Computed values

bond scission in adsorbed SiFN(CH$_3$)$_2$ yielding SiN(CH$_3$)$_2$* + F* on the Ni/Si termination of NiSi(010) (Miller indices for b < a < c) / RPBE//rev-vdW-DF2 (remark: not checked against measurements) / reaction energy E$_{rxn}$, non-interacting separate adsorbates: 0.17 eV
HCO* dissociating to CH* + O* on Al/Cu-terminated η2-CuAl(001) (b < c < a) / RPBE//rev-vdW-DF2 (remark: not checked against measurements) / reaction energy E$_{rxn}$, non-interacting separate adsorbates: -0.84 eV